First-principles data

The H–H complex (H_i–H_i) in sinoite (Si2N2O) (charge +1, spin 1/2, about C1 symmetry, nucleus: H with 1 N at 1.06 Å, part of the defect, 1.52 Å from the atom with the most spin) was studied in DD-PBE0 on HSE06 geometries (remark: this charge is never the stable one), where its ¹H Fermi contact coupling equals -31.2 MHz, its T(¹H) (A∥ = A_iso + 2T) equals 27.8 MHz and its integrated spin magnetization in the atom's Voronoi volume equals 0.051 electrons.
The H–O complex (H_i–O_i) in bixbyite In2O3 [Ia-3] (charge 0, spin 1/2, about C1 symmetry, nucleus: H with 1 O at 0.98 Å, part of the defect, 3.44 Å from the atom with the most spin) was studied in PBEsol on HSE06 geometries (remark: this charge is never the stable one), where its ¹H Fermi contact coupling equals 0.85 MHz, its T(¹H) (A∥ = A_iso + 2T) equals 1.54 MHz and its integrated spin magnetization in the atom's Voronoi volume equals 0.001 electrons.
Within DFT-HSE06, the As–H complex (As_Si–H_i) in alpha-quartz SiO2 (charge +1, spin 1/2, about C1 symmetry, nucleus: H with 1 O at 0.99 Å, part of the defect, 2.73 Å from the atom with the most spin) (remark: this charge is never the stable one) is found to have a ¹H Fermi contact coupling of 7.54 MHz, a T(¹H) (A∥ = A_iso + 2T) of 9.79 MHz, an integrated spin magnetization in the atom's Voronoi volume of 0.015 electrons, a Ns↑ − Ns↓ in the atom's PAW sphere of 0.002 electrons and an integrated p spin density inside the atomic PAW sphere of 0.002 electrons.
The F–H complex (F_i–H_i) in monoclinic ZrO2 (charge -1, spin 1/2, about C1 symmetry, nucleus: H with 1 O at 0.97 Å and 1 Zr at 2.43 Å, part of the defect, 2.43 Å from the atom with the most spin) was studied in DD-PBE0 on HSE06 geometries (remark: this charge is never the stable one), where its ¹H Fermi contact coupling equals 10.1 MHz, its T(¹H) (A∥ = A_iso + 2T) equals 2.25 MHz and its integrated spin magnetization in the atom's Voronoi volume equals 0.013 electrons.
Within DD-PBE0 on HSE06 geometries, the H–H complex (H_i–H_i) in monoclinic HfO2 (charge +1, spin 1/2, about C1 symmetry, nucleus: H with 1 O at 0.98 Å and 1 Hf at 2.37 Å, part of the defect, 2.37 Å from the atom with the most spin) (remark: this charge is never the stable one) is found to have a ¹H Fermi contact coupling of 6.99 MHz, a T(¹H) (A∥ = A_iso + 2T) of 2.04 MHz and an integrated spin magnetization in the atom's Voronoi volume of 0.011 electrons.
F on O's site next to interstitial H in alpha-Al2O3 [R-3c] (charge +1, spin 1/2, about C1 symmetry, nucleus: H with 2 Al at 1.93 to 2.02 Å, 5 O at 1.99 to 2.06 Å and 1 F at 2.01 Å, part of the defect and with the most spin) was studied in DD-PBE0 on HSE06 geometries (remark: this charge is never the stable one), where its ¹H Fermi contact coupling equals 1421 MHz, its T(¹H) (A∥ = A_iso + 2T) equals 8.16 MHz and its integrated spin magnetization in the atom's Voronoi volume equals 0.671 electrons.
Within DD-PBE0 on HSE06 geometries, the vacancy–H complex (Va_Si–H_i) in diamond cubic Si [Fd-3m] (charge -1, spin 1, about C3v symmetry, nucleus: H with 1 Si at 1.48 Å, part of the defect, 2.72 Å from the atom with the most spin) (remark: the ground state is unsure) is found to have a ¹H Fermi contact coupling of -1.52 MHz, a T(¹H) (A∥ = A_iso + 2T) of 0.46 MHz and an integrated spin magnetization in the atom's Voronoi volume of 0.086 electrons.
Within DD-PBE0 on HSE06 geometries, H in an interstitial position (H_i) in hexagonal La2O3 (charge 0, spin 1/2, about D3d symmetry, nucleus: H with 6 O at 2.47 Å and 6 La at 2.74 to 2.75 Å, part of the defect and with the most spin) (remark: this charge is never the stable one) is found to have a ¹H Fermi contact coupling of 1145 MHz, a T(¹H) (A∥ = A_iso + 2T) of 2.40 MHz and an integrated spin magnetization in the atom's Voronoi volume of 0.646 electrons.
Within r²SCAN on HSE06 geometries, the As–H complex (As_Si–H_i) in 4H-SiC [P63mc] (4H polytype, charge +1, spin 1/2, on the quasi-cubic site of Si, about Cs symmetry, nucleus: H with 1 C at 1.13 Å, part of the defect, 3.51 Å from the atom with the most spin) (remark: this charge is never the stable one) is found to have a ¹H Fermi contact coupling of 293 MHz, a T(¹H) (A∥ = A_iso + 2T) of 2.09 MHz and an integrated spin magnetization in the atom's Voronoi volume of 0.118 electrons.
Mg on Si's site next to interstitial H in beta-Si3N4 [P63/m] (charge 0, spin 1/2, about Cs symmetry, nucleus: H with 1 N at 1.03 Å and 1 Mg at 2.12 Å, part of the defect, 3.75 Å from the atom with the most spin) was studied in DFT-HSE06, where its ¹H Fermi contact coupling equals -0.02 MHz, its T(¹H) (A∥ = A_iso + 2T) equals 1.09 MHz and its integrated spin magnetization in the atom's Voronoi volume equals 0.000 electrons.
The vacancy–H complex (Va_N–H_i) in wurtzite AlN [P63mc] (charge +1, spin 1/2, about C1 symmetry, nucleus: H with 2 Al at 1.76 to 1.79 Å, part of the defect, 2.47 Å from the atom with the most spin) was studied in r²SCAN on HSE06 geometries (remark: this charge is never the stable one), where its ¹H Fermi contact coupling equals 147 MHz, its T(¹H) (A∥ = A_iso + 2T) equals 9.35 MHz and its integrated spin magnetization in the atom's Voronoi volume equals 0.194 electrons.
H in an interstitial position (H_i) in hexagonal BN (at the measured lattice, charge 0, spin 1/2, about C3v symmetry, nucleus: H with 1 B at 1.37 Å, part of the defect and with the most spin) was studied in PBEsol on HSE06 geometries (remark: this charge is never the stable one), where its ¹H Fermi contact coupling equals 816 MHz, its T(¹H) (A∥ = A_iso + 2T) equals 6.97 MHz and its integrated spin magnetization in the atom's Voronoi volume equals 0.385 electrons.
Within DFT-HSE06, P on N's site next to interstitial H in wurtzite GaN [P63mc] (charge 0, spin 1/2, about Cs symmetry, nucleus: H with 1 P at 1.69 Å, part of the defect and with the most spin) (remark: this charge is never the stable one) is found to have a ¹H Fermi contact coupling of 700 MHz, a T(¹H) (A∥ = A_iso + 2T) of 1.97 MHz, an integrated spin magnetization in the atom's Voronoi volume of 0.360 electrons, a Ns↑ − Ns↓ in the atom's PAW sphere of 0.180 electrons and an integrated p spin density inside the atomic PAW sphere of 0.001 electrons.
Within DFT-HSE06, the H–H complex (H_i–H_i) in rutile TiO2 [P42/mnm] (charge +1, spin 1/2, about C1 symmetry, nucleus: H with 1 O at 0.98 Å and 1 Ti at 2.38 Å, part of the defect, 3.06 Å from the atom with the most spin) (remark: this charge is never the stable one) is found to have a ¹H Fermi contact coupling of 0.05 MHz, a T(¹H) (A∥ = A_iso + 2T) of 2.05 MHz and an integrated spin magnetization in the atom's Voronoi volume of 0.001 electrons.